| compound | space group | theory | result |
|---|---|---|---|
| lithium technetium fluoride Li2TcF7 | C2/c | hybrid DFT (HSE06) | computed minimum direct energy gap 3.82 eV |
| AlMnO5Si | Pnnm | r2SCAN+U | pressure derivative of the band gap -27.4 meV/GPa; computed slope of Eg versus the natural logarithm of volume 3.61 eV; computed direct-gap volume deformation potential aV 3.27 eV; log-log slope of magnetic moment versus volume 0.10; hydrostatic bulk modulus 132 GPa |
| Ag5F7 | P-1 | DFT (r2SCAN) | electron band mass 3.00 mₑ |
| Hf2FeZn | P4/mmm | DFT (r2SCAN) | magnetic moment per atom 0.08 μB/atom |
| Br8GeMn3 | R-3m | r2SCAN+U+rVV10 | computed energy gap 3.23 eV |
| C30H10Eu4O26 | P-1 | r2SCAN+rVV10 | electron band mass 28.00 mₑ |
| SSc6Se2Te3 | C2/m | DFT (r2SCAN) | bulk modulus K 75 GPa |
| C2I3N2Rb | Pmmn | r2SCAN+rVV10 | atomic volume 28.9 Å3/atom |
| FrCmSe2 | R-3m | r2SCAN+rVV10 | me* in the ab plane 0.48 mₑ; electron effective mass along [001] 0.62 mₑ |
| Li2VF6 | P42/mnm | hybrid DFT (HSE06) | computed energy gap 3.45 eV |
| AsSi2Te3Y6 | C2/m | r2SCAN+rVV10 | mean net atomic charge of Y from Bader analysis 1.74 e; mean net atomic charge of Si from Bader analysis -2.14 e; mean net atomic charge of As from Bader analysis -1.92 e; mean net atomic charge of Te from Bader analysis -1.41 e |
| Mn(N2H4)(SO4) | Pccn | DFT (r2SCAN) | formation energy -0.96 eV/atom |
| Ba8RhPt2Au | P2/m | DFT (r2SCAN) | shear modulus μ 9.9 GPa; tensile modulus 25.9 GPa; Poisson's ratio 0.31; mass per unit volume 5.60 g/cm³; hydrostatic bulk modulus 22.8 GPa; A^U 0.36 |
| Ba5Ga2Se8 | Cmce | r2SCAN+rVV10 | me*[100] 0.54 mₑ; electron effective mass along [001] 0.62 mₑ; effective electron mass in the b direction 0.63 mₑ |
| lanthanum iridium germanide LaIrGe | P213 | DFT (r2SCAN) | small-sphere absorption in water over the 400–700 nm range 15 μm²/μm³; small-sphere absorption in water over the 700–1350 nm range 4.2 μm²/μm³ |
| tantalum manganese ruthenium silicide TaMnRuSi | F-43m | DFT (r2SCAN) | interband absorption onset energy 1.10 eV; αs (opaque sample) 48 %; luminous transmittance T_lum for a 10 nm thin film 12 %; average interband ε₂ between 800 and 2500 nm 1.9 |
| cerium chromium nitride Ce3Cr2N6 | I4/mmm | hybrid DFT (HSE06) | computed energy gap 0.33 eV |
| RbMgPdF6 | Imma | DFT (r2SCAN) | me*[100] 49 mₑ |
| calcium bismuth iron oxide Ca2BiFeO6 | C2/m | hybrid DFT (HSE06) | maximum absolute local magnetic moment on Fe (atomic-sphere integration) 4.01 Bohr magnetons |
| sodium zirconium vanadium oxide NaZr2V3O12 | R-3c | DFT (r2SCAN) | energy above the hull (EAH) 0.0 meV atom⁻¹; cohesive energy 6.30 eV/atom; mass per unit volume 3.14 g/cm³ |
| Zr8O2N3 | C2/m | DFT (r2SCAN) | dNN(Zr–N) 2.26 Å; dNN(Zr–O) 2.27 Å |
| UVC2 | Pnma | DFT (r2SCAN) | bulk modulus K 248 GPa |
| lithium nickel oxide Li6Ni2O7 | P-1 | r2SCAN+U | mean Li Bader volume 2.9 Å^3; mean Ni Bader volume 6.7 Å^3; mean O Bader volume 13.5 Å^3 |
| niobium palladium arsenide Nb2Pd8As | Immm | DFT (r2SCAN) | density of states at the Fermi level 0.47 per eV per atom |
| lithium europium arsenide LiEuAs | Pnma | DFT (r2SCAN) | magnetic moment per atom 2.33 μB/atom |
| Zn7Ga6 intermetallic | R-3m | DFT (r2SCAN) | atomic volume 16.3 Å3/atom |
| C10H4CuN5O2 | P-1 | r2SCAN+rVV10 | electron DOS effective mass 2.8 mₑ; CB effective density of states at 300 K 1.2e+20 cm^-3; ΔE to next CB 0.06 eV; mh 1.9 mₑ; valence-band density-of-states effective mass 3.9 mₑ; effective density of states for holes at T = 300 K 1.9e+20 cm^-3 |
| cesium sodium rhenium hydride CsNaReH9 | Pnma | r2SCAN shifted to the HSE06 gap | refractive index in the long-wavelength limit 1.76; ε_inf 3.11; real refractive index (589 nm) 1.79; static electronic birefringence 0.008; birefringence (λ = 589 nm) 0.009; Abbe no. 40 |
| Sc4Rh2PdCu intermetallic | R-3m | DFT (r2SCAN) | shear modulus μ 44.0 GPa; tensile modulus 118 GPa; Poisson's ratio 0.35; mass per unit volume 6.79 g/cm³; hydrostatic bulk modulus 128 GPa; A^U 0.11 |
| ScNiPb intermetallic | P-62m | DFT (r2SCAN) | formation energy -0.42 eV/atom |
| AcClO4Ru | C2/m | DFT (r2SCAN) | energy offset ΔE to the next same-spin valence band 0.06 eV |
| Ti5CrCo6 intermetallic | Cmmm | DFT (r2SCAN) | number of 3d electrons per titanium atom in filled states 2.9; barycentre of the filled part of the Ti 3d band referenced to the Fermi energy -2.40 eV; number of 3d electrons per chromium atom in filled states 5.1; barycentre of the filled part of the Cr 3d band referenced to the Fermi energy -1.87 eV; number of 3d electrons per cobalt atom in filled states 7.8; barycentre of the filled part of the Co 3d band referenced to the Fermi energy -2.53 eV |